Simulation summary

In2Ga2BAs5 [I-4m2, No. 119]
functional: PBEsol
remark: without LO-TO splitting
highest zone-center phonon: 509 cm-1

ScTiSi [P4/nmm, No. 129]
functional: PBEsol
remark: without LO-TO splitting
highest zone-center phonon: 328 cm-1

CaYPt2 [P4/mmm, No. 123]
functional: PET-OMat-S (machine-learned potential)
remark: without LO-TO splitting
highest zone-center phonon: 222 cm-1

Hf3RhCu2 [P4/mmm, No. 123]
functional: PBEsol
remark: without LO-TO splitting
highest zone-center phonon: 153 cm-1

CaYRh2 [P4/mmm]
functional: PET-OMat-S (machine-learned potential)
remark: without LO-TO splitting
highest zone-center phonon: 231 cm-1

Au2Cu8Ge [C2/m, No. 12]
functional: MACE-MPA-0 (machine-learned potential)
remark: without LO-TO splitting
highest zone-center phonon: 216 cm-1

MnFe2Ni3 [P4/nmm]
functional: SevenNet-0 (machine-learned potential)
remark: without LO-TO splitting
highest zone-center phonon: 275 cm-1

Na3GaI4 [I4/mmm]
functional: PBEsol
remark: without LO-TO splitting
highest zone-center phonon: 130 cm-1